{"formula": "intermetallic LaNi4Cu", "sg": "P-6m2", "case": "(21-31) surface", "xc": "DFT-r2SCAN", "specific surface energy [J m-2]": 1.8}
{"formula": "RbLiZnTe2", "sg": "I-4m2", "case": "temperature: 300", "xc": "r2SCAN+rVV10", "phonon thermal conductivity κ_ph in the direction where it is highest, from the Boltzmann equation with r2SCAN at 300 K [W m-1 K-1]": 2.10, "lattice contribution to the thermal conductivity at 300 K (directional average, single isotope per element, r2SCAN + BTE) [W m-1 K-1]": 1.76, "4ph scattering rate Γ_4ph normalised by the total rate for heat-carrying modes at 300 K (BTE with r2SCAN force constants) [%]": 19.0, "κ-weighted median phonon MFP (r2SCAN, BTE, 300 K) [nm]": 14.0, "lattice thermal conductivity κ_a at 300 K from r2SCAN BTE calculations [W m-1 K-1]": 2.10, "κ_lat,b (300 K, BTE, r2SCAN) [W m-1 K-1]": 2.10}
{"formula": "LiGaCl4", "sg": "P21/c", "xc": "DFT-r2SCAN", "formation energy [eV per atom]": -1.6}
{"formula": "Zr6CN5", "sg": "C2/m", "xc": "DFT-r2SCAN", "plasma energy ħω_p (r2SCAN) [eV]": 6.28, "r2SCAN resistivity of a square wire of width 8 nm at 300 K [μΩ-cm]": 30.6, "ρ_ph(77 K) from Ziman's formula with r2SCAN [μΩ-cm]": 1.34, "Drude relaxation time at 300 K (r2SCAN) [fs]": 7.3, "temperature coefficient of the phonon-limited resistivity at 300 K in r2SCAN [% per K]": 0.446, "r2SCAN electrical resistivity anisotropy ratio (max/min)": 1.26}
{"formula": "boron subarsenide", "sg": "R-3m", "xc": "r2SCAN+rVV10", "net spin moment [μ_B/atom]": 0.0}
{"formula": "gamma-Ti3O5", "sg": "C2/c", "xc": "r2SCAN+U", "bulk elastic modulus [GPa]": 191}
{"formula": "Sc5AsTe5", "sg": "C2/m", "case": "(010) surface", "xc": "r2SCAN+rVV10", "work function Φ [eV]": 3.8}
{"formula": "lanthanum oxyorthosilicate", "sg": "P21/c", "xc": "DFT-r2SCAN", "V/N [A^3/atom]": 15}
{"formula": "magnesium zinc telluride (MgZn3Te4)", "sg": "I-42m", "xc": "a calculation of effective masses (r2SCAN on HSE06's structure, without spin-orbit coupling)", "electron effective mass for density of states calculations [m0]": 0.14, "valence-band DOS effective mass [m0]": 1.89, "average hole effective mass [m0]": 0.62, "minimum energy separation to the next conduction band for states near the CBM [eV]": 0.82, "minimum directional electron effective mass [m0]": 0.15, "maximum directional electron effective mass [m0]": 0.16}
{"formula": "scandium hafnium silicide (ScHf5Si4)", "sg": "Amm2", "case": "spin-orbit: if heavy", "xc": "Eliashberg theory (on r2SCAN's linear response, with PBEsol's spin-orbit correction)", "superconducting critical temperature T_c (isotropic Migdal–Eliashberg, r2SCAN, with any spin–orbit coupling correction) [K]": 1.1, "anisotropic Eliashberg Tc with the r2SCAN functional (incl. SOC correction, if any) [K]": 1.4, "electron-phonon mass enhancement parameter λ at the r2SCAN level, after any spin-orbit coupling correction": 0.48, "logarithmic moment ω_log of the Eliashberg spectral function at the r2SCAN level, after any spin-orbit correction [meV]": 18.1, "Sommerfeld constant from r2SCAN with any spin-orbit coupling correction included [mJ/(mol K²)]": 27.38, "r2SCAN London penetration depth λ_L in the clean limit, including any SOC correction [nm]": 76}
{"formula": "intermetallic ZnAl2", "sg": "P-3m1", "xc": "r2SCAN, intrinsic part, bands filled at 300 K", "remark": "two meshes differ by 41", "σ_SH (r2SCAN, spin ∥ spin current) [ħ/e S/cm]": 17}
{"formula": "calcium palladium arsenide (Ca3Pd2As3)", "sg": "Cmcm", "case": "nonmagnetic calculation", "xc": "DFT-r2SCAN", "density ρ [g/cc]": 5.31, "crystal binding energy relative to isolated atoms [eV per atom]": 3.98, "Fermi-level density of states [per eV per atom]": 0.287}
{"formula": "copper molybdenum oxide (Cu6MoO8)", "sg": "R-3", "xc": "DFT-HSE06", "K_HSE06 [GPa]": 161, "shear modulus calculated with the HSE06 hybrid functional [GPa]": 43, "HSE06 Young's modulus [GPa]": 117}
{"formula": "Y6In2O", "sg": "Fm-3m", "case": "wavelength: 555, thickness: 200", "xc": "DFT-PBEsol", "lowest principal plasma energy [eV]": 2.98, "middle principal plasma frequency normalised by the highest": 1, "555 nm reflectivity [%]": 56, "quasi-static Q_LSPR (−ε_1/ε_2) at 555 nm": 0.44, "L*": 79.8, "a* value": 1}
{"formula": "silver bismuth telluride", "sg": "R-3m", "xc": "r2SCAN+rVV10", "modulus of elasticity in shear [GPa]": 21, "Young's modulus (Y) [GPa]": 57}
{"formula": "bismuth scandium selenide (Bi3ScSe6)", "sg": "P21/m", "xc": "AMSET without the carriers' screening of phonons (r2SCAN's bands fitted to HSE06's, with spin-orbit coupling)", "μ_n at 300 K from AMSET [cm²/(V s)]": 30, "maximum n-type power factor at 300 K (AMSET) [μW/(cm K²)]": 4.6, "AMSET thermopower at n = 10¹⁹ cm⁻³ and T = 300 K [uV/K]": -251, "peak n-type ZT at 300 K with an assumed lattice thermal conductivity": 0.12, "electron mobility μ_e at 300 K along the second-highest-mobility axis (AMSET) [cm²/(V s)]": 17, "Fröhlich scattering rate for electrons in the pristine material at 300 K [per ps]": 101.7}
{"formula": "dysprosium", "sg": "P63/mmc", "case": "(10-10) surface", "xc": "r2SCAN+rVV10", "work function Φ [eV]": 3.4, "expt.": "Dy (A3 (hcp), P63/mmc): work function = 3.09 eV (thermionic)"}
{"formula": "Cd2TeSe", "sg": "R3m", "xc": "DFT-r2SCAN", "density ρ [g/cc]": 5.60, "E_hull (compound itself excluded from the hull) [meV atom⁻¹]": 20, "crystal binding energy relative to isolated atoms [eV per atom]": 2.38}
{"formula": "intermetallic Mg2Ag6In", "sg": "P42/mnm", "xc": "DFT-PBEsol", "net spin moment [μ_B/atom]": 0.0}
{"formula": "barium pentatitanate", "sg": "P21/c", "xc": "r2SCANh", "computed bandgap [eV]": 4.0}
{"formula": "lanthanum ruthenium carbide (LaRu2C2)", "sg": "Fddd", "xc": "DFT-r2SCAN", "net spin moment [μ_B/atom]": 0.0}
{"formula": "Er5P4S", "sg": "I4/m", "xc": "DFT-r2SCAN", "modulus of elasticity in shear [GPa]": 71, "Young's modulus (Y) [GPa]": 172}
{"formula": "scandium ruthenium boride (ScRuB4)", "sg": "Cmmm", "xc": "DFT-r2SCAN", "net spin moment [μ_B/atom]": 0.0}
{"formula": "ZnLi2GeSe4", "sg": "I-4", "xc": "DFT-r2SCAN", "modulus of elasticity in shear [GPa]": 18, "Young's modulus (Y) [GPa]": 46.7}